Compound & System & Theory & Remark & Activation barrier from the separately adsorbed reactants [eV] \\
\hline
reaction CCH$_{2}$CH$_{2}$C* + O* → CCH$_{2}$CHC* + OH* on the Ru(0001) surface & - & optB88-vdW//rev-vdW-DF2 & the same calculation in rev-vdW-DF2 missed its lab check & 1.62 \\
reaction Cu(acac)2* + O* → Cu(acac)* + CH3C(O)2CHC(CH3)O* on Cu(111) & acac: acetylacetonate & RPBE//rev-vdW-DF2 & the saddle is only one stage's, and another may be higher; DFT didn't follow the whole path & 1.21 \\
the reaction MoH2(EtCp)2* + O* → MoH2(cyclo[C(CHCH3)CHCHCHCH])(EtCp)* + OH* on Mo(110) & - & r²SCAN+rVV10//rev-vdW-DF2 & the same calculation in rev-vdW-DF2 missed its lab check & 1.40 \\
reaction Ir(MeCp)(chd)* + O* → Ir(MeCp)* + cyclo[CH(O)CHCH2CH2CHCH]* on Ir(211) & chd: 1,3-cyclohexadiene & rev-vdW-DF2 & this method missed its lab check; a much lower path may exist; only an estimate, as no saddle converged & 2.84 \\
cyclo[CH(O)CHCHCHCH]* + O* → cyclo[CCHCH(O)CHCH]* + OH* on W(110) & - & rev-vdW-DF2 & this method missed its lab check & 1.61 \\
reaction CHCHCHCHCHCO* + O* → CCHCHCHCHCO* + OH* on the Rh(111) surface & - & optB88-vdW//rev-vdW-DF2 & the same calculation in rev-vdW-DF2 missed its lab check & 1.41 \\
the reaction C2H5* + O* → CH3CH* + OH* on Co(0001) & - & r²SCAN+rVV10//rev-vdW-DF2 & the same calculation in rev-vdW-DF2 missed its lab check & 1.24 \\